Computed values

Crystal & Symmetry & Case & Functional & Remark & Result \\
\hline
Sc4Ir7Ge6 & Im-3m & Zn substituting for Ge, 1 in 12 & MS-B86bl & doubtful: it includes the strain energy of another functional's geometry & substitution energy 1.17 eV \\
MgBe2S3 & Cc & - & DFT-HSE06 & - & cell parameter a 6.246 Å; lattice constant b 10.95 Å; lattice parameter c 6.184 Å; theoretical density 2.292 g cm⁻³; average distance from each atom to its closest neighbor 2.154 Å; ∠(a, c) of the conventional cell 108.3 ° \\
TaTiC$_{2}$ & #166 & Mo$_{\mathrm{Ti}}$ center (site 2 of 3), 25% Mo & DFT-r2SCAN & - & density of states within about 0.4 eV of the Fermi energy 0.312 states/eV per atom \\
Al$_{2}$Ga$_{2}$Co$_{3}$ & #166 & (0001) facet, 19.2 Å film & DFT-PBEsol & - & surface energy γ 1.58 J/m2 \\